Within PBEsol (partly with r2SCAN force constants) + T-matrix and Boltzmann transport, Sr replacing In in GaInZnO<sub>4</sub> in R3m, No. 160 (ordered approximant, net defect charge -1 e, 1×10²⁶ defects/m³, e-ph scattering omitted) (remark: the same calculation in r2SCAN missed its lab check on dopants that give free carriers; the defect's scattering is probably a little low; the real, disordered material conducts heat much less well) is found to have an average phonon-defect scattering rate at 0.5 THz of 0.0091 ns⁻¹, an average phonon-defect scattering rate at 1 THz of 0.12 ns⁻¹, an average phonon-defect scattering rate at 1.5 THz of 0.62 ns⁻¹, an average phonon-defect scattering rate at 2 THz of 31 ns⁻¹, an average phonon-defect scattering rate at 3 THz of 20 ns⁻¹ and an average phonon-defect scattering rate at 4 THz of 14 ns⁻¹.